First-principles data

r²SCAN+rVV10//rev-vdW-DF2 predicts that CH3C(O)NC* on Rh(111) (remark: the same calculation in rev-vdW-DF2 missed its lab check; the slab's lower magnetic state isn't used) has a formation energy (against CH4(g), NH3(g), H2O(g) and H2(g)) of 3.62 eV.

ωB97X-D3(BJ) gives gaseous RuOF4⁻ (doublet, anion of: tetrafluorooxoruthenium) (remark: a ground state's spin is unsure) a zero-point energy of 0.319 eV, a lowest harmonic wavenumber of 141 cm-1 and a highest harmonic wavenumber of 1088 cm-1.

PBEsol on rescaled r²SCAN geometries gives a pair of substitutional Mg and Cl atoms on the Cu sublattice of cubic Cu (Fm-3m) (supercell size: 108 sites) (remark: not checked against measurements; only an order of magnitude, with no vibrational entropy) a log10 of the equilibrium pairing constant (the pairs' concentration over the product of the lone atoms', all per host atom, in dilute solution at 100 °C) of 4.0 and a log10 of the equilibrium pairing constant (the pairs' concentration over the product of the lone atoms', all per host atom, in dilute solution at 400 °C) of 2.7.

RPBE on rescaled rev-vdW-DF2 geometries predicts that Br in place of one Co atom 4.0 Å below the ferromagnetic Co(0001) surface (remark: the same calculation in rev-vdW-DF2 missed its lab check on pure metals) has a substitution energy (Br taken from gaseous HBr minus ½ H2, Co returned to ferromagnetic solid Co) of 3.65 eV.

r²SCAN ΔSCF on r²SCAN+rVV10 geometries predicts that a surface Ge atom (bonded to H and 2 Ge, and to C of the adsorbate; 1.4 Å below the adsorbate-free surface's top heavy atom) beside reacted acetic acid (inserted into a surface Ge-Si bond) on Si0.5Ge0.5(100) slab with one Si-bound OH and one Ge-bound H per dimer, alternating between the two sides of the row (0.82 nm⁻² coverage) (remark: one random arrangement of the alloy; a 3p hole stands in for the 3d one; other products may be lower) has a core-level Ge 3d5/2 binding energy (from the vacuum level of the adsorbate-free surface, calibrated to one measured line) of 33.86 eV, a core-level Ge 3d5/2 binding-energy shift (relative to the substrate's own line) of 0.54 eV, an initial-state part of the Ge 3d5/2 shift (relative to the substrate's own line) of 0.22 eV and a final-state (screening) part of the Ge 3d5/2 shift (relative to the substrate's own line) of 0.32 eV.

scalar-relativistic r²SCAN gives the copper–antimony neutral-atom pair in isolation (lowest unrestricted SCF solution located) an expectation value of S² (2.2 Å apart) of 2.01.

CCSD(T)//PBE0-D3(BJ) gives the gas-phase reaction TaCl5(NH3) → TaCl5 + NH3 (remark: not checked against measurements) a bond dissociation enthalpy at 298 K of 116.4 kJ/mol.

r²SCAN+rVV10 gives an unsupported 6-cation-layer HfO2 (010) slab cleaved from the monoclinic P21/c phase (after adsorption of 2 HCl per 26 Å² on each of the two surfaces) (remark: not checked against measurements; sensitive to the arrangement of H) a magnitude of the difference between its faces' vacuum levels of 0.00 eV and a change in ionisation energy from the bare film (from the bulk band edge, mean of both faces) of 0.17 eV.

RPA+rSE@PBEsol//r²SCAN+rVV10 predicts that H2O on 4H-SiC(0001) terminated by one OH group per surface Si atom (non-dissociative adsorption, θ = 1.02 nm⁻²) (remark: not checked against measurements; an idealized termination) has an adsorption energy (negative if bound) of -0.44 eV.

r²SCAN+rVV10 predicts that a free-standing (101) slab of tetragonal (P42/nmc) Hf0.5Zr0.5O2 with 5 cation layers (Miller indices referred to a 3.6 × 3.6 × 5.2 Å cell, alternating Hf and Zr planes, 1 H2O adsorbed per 45 Å² cell on each surface) (remark: not checked against measurements; sensitive to the arrangement of H; the k-mesh can miss a band edge) has an ionisation energy (face with the higher vacuum level) of 6.93 eV, an ionisation energy (face with the lower vacuum level) of 6.89 eV, an electron affinity (face with the higher vacuum level) of 2.32 eV, an electron affinity (face with the lower vacuum level) of 2.27 eV and a computed band gap (counting any surface states) of 4.62 eV.

scalar-relativistic CCSD(T) gives the titanium–lanthanum neutral-atom pair in isolation (lowest-lying state found, measured from the free-atom dissociation limit) (remark: not checked against measurements) an interaction energy (1.5 Å apart) of 19.27 eV and an interaction energy (1.6 Å apart) of 11.71 eV.

GGA-PBEsol gives perovskite SrTiO3 with 1 Ba for Sr in 4 formula units ((001) film clamped to the lattice of SrRuO3, space group Pm, pseudocubic axes a ≤ b, single domain at 0 K and fixed strain) (remark: the same calculation in r2SCAN+rVV10 missed its lab check; for one orientation of the dopants; the cell is polar, so this may be a frozen ferroelectric's response; omits the quantum motion that keeps real SrTiO3 non-polar) a mean static permittivity of 570, a static permittivity normal to the film of 84.6, a static permittivity along a of 820, a static permittivity along b of 820 and a static permittivity along c of 84.5.

GGA-PBEsol predicts that the [1-11] step on the (110) surface of cubic Ta (Im-3m) (12-fold coordinated Ta atom (neighbors within 3.41 Å) on the stepped (4 3 -1) surface with 9.4 Å wide terraces and unreconstructed single-layer steps) has an outward displacement from the bulk site (normal to the vicinal surface) of 0.05 Å, a mean change in its bond lengths from the bulk of -0.2 % and a centre of its occupied d states (relative to the Fermi level) of -1.65 eV.

RPBE + harmonic transition-state theory on rescaled rev-vdW-DF2 geometries and vibrations gives out-diffusion of hydrogen at the (111) face of platinum (the most weakly bound atom of an adsorbed layer of 14.8 H atoms/nm² (7 per cell), with the others left on the surface, from its most stable site 2.15 to 4.3 Å deep to that up to 2.15 Å deep, no tunneling) (remark: not checked against measurements) a log10 of the rate constant in s⁻¹ (200 °C) of 12.3, a log10 of the rate constant in s⁻¹ (300 °C) of 12.4 and a log10 of the rate constant in s⁻¹ (400 °C) of 12.6.

PBE0-D3(BJ)/SMD//B3LYP-D4 with no outer waters gives the reaction [Fe(H2O)6]³⁺ + C6H4O2²⁻ ⇌ [Fe(C6H4O2)(H2O)4]⁺ + 2 H2O in aqueous solution (ligand, in any protonation state: catecholate) (remark: the same calculation in ωB97M-V/SMD missed its lab check; the method's mean absolute error on like measurements is 8.8 log units; a ligand is largely a radical, so the oxidation state is only formal) a log10 of the binding constant at 25 °C of 52.5.

r²SCAN+rVV10 gives the 10-cation-layer free-standing (11-20) slab of hexagonal wurtzite AlN (P63mc) (after adsorption of 1 HCl per 27 Å² on each of the two surfaces) (remark: not checked against measurements) a spacing between cation layers 1 and 2 (counted from the surface, mean of both faces) of 1.466 Å, a spacing between cation layers 2 and 3 (counted from the surface, mean of both faces) of 1.563 Å, a spacing between cation layers 3 and 4 (counted from the surface, mean of both faces) of 1.551 Å, a spacing between cation layers 4 and 5 (counted from the surface, mean of both faces) of 1.550 Å and a spacing between cation layers 5 and 6 (counted from the surface, mean of both faces) of 1.553 Å.

r²SCAN gives an In atom (bonded to 4 O; 3.33 Å from the defect) at interstitial H (charge +1; as a hydroxyl; nearest metals In at 2.8 Å, In at 2.8 Å, Ga at 2.8 Å, In at 2.9 Å and Ga at 2.9 Å) in a-InGaZnO4 at a low density of 4.75 g/cm³ (remark: such values missed their lab check, which had only other elements; a learned potential made the glass) a quadrupole coupling C_Q of ¹¹⁵In of -112 MHz and a field-gradient asymmetry η of 0.47.

optB88-vdW//rev-vdW-DF2 predicts that the dissociation of CH2N* into HCN* and H* on the Si-terminated TiSi(210) surface (lattice parameters b < c < a) (remark: not checked against measurements) has a reaction energy (each species adsorbed separately) of 0.59 eV.

r²SCAN-D4//ωB97X-D3(BJ) gives the EI fragmentation pathway RhF + e⁻ → Rh⁺ + F + 2e⁻ (gas phase) (remark: not checked against measurements; an electronic state is unsure; an atom's spin-orbit lowering may be too small) a thermochemical threshold energy at 0 K of 11.74 eV.

DD-PBE0 on HSE06 geometries gives a substitutional Co impurity in diamond cubic Si (charge -2, spin 3/2, about Td symmetry, nucleus: Si with 4 Si at 2.35 to 2.36 Å, 5.94 Å from the atom with the most spin, mean of 12 alike) (remark: sensitive to the k-mesh; the isotropic part lacks core polarization) an isotropic ²⁹Si hyperfine coupling a of -7.07 MHz and an axial ²⁹Si hyperfine coupling b (A∥ = a + 2b) of -0.72 MHz.

optB88-vdW//rev-vdW-DF2 gives the conversion of NH3* and Br* into NH2* and HBr* over the silicon-terminated (10-11) facet of hexagonal MoSi2 (remark: the same calculation in rev-vdW-DF2 missed its lab check; the surface itself rearranges) an activation barrier from the separately adsorbed reactants of 1.43 eV.

HSE gives an As-on-O substitution in β-Ga2O3 (C2/m) (charge 0, spin 1/2, on the O site with 3 Ga at a mean 1.91 Å, about Cs symmetry, nucleus: Ga with 3 O at 1.83 to 1.84 Å and 1 As at 2.26 Å, 2.26 Å from the atom with the most spin) (remark: this charge is never the stable one; the isotropic part lacks core polarization) an isotropic ⁶⁹Ga hyperfine coupling a of -57.6 MHz and an axial ⁶⁹Ga hyperfine coupling b (A∥ = a + 2b) of 3.76 MHz.

ωB97M-V//ωB97X-D3(BJ) gives the gas-phase dissociative ionization e⁻ + BBr3(PMe3) → BBr2(PMe3) + Br⁺ + 2 e⁻ (remark: not checked against measurements) a thermochemical threshold energy at 0 K of 15.62 eV.

PBE0-D3(BJ) on r²SCAN+rVV10 geometries predicts that the reaction Si-N + HF → Si-F + H-N of one molecule with one Si-N bond in amorphous Si3N4 (at one 1.63 Å bond picked for a low transition state, with the attacked Si bonded to 4 N, and the leaving N to 2 Si at an angle of 113° to the bond) (remark: a learned potential made the glass; the molecule splits at another bond first; the attacked bond doesn't fully break) has a computed gap of the cell at Γ (in the product) of 4.88 eV.